Computed values

interstitial carbon at the Σ3 (111)[1-10] symmetric tilt grain boundary in RuAl with the CsCl structure, solute coverage 1.62 atoms/nm² by RPBE (remark: not checked against measurements; the solute's site lies off the boundary plane) -> segregation energy from the same sort of site in bulk RuAl (negative if bound) at the most stable site 0.33 eV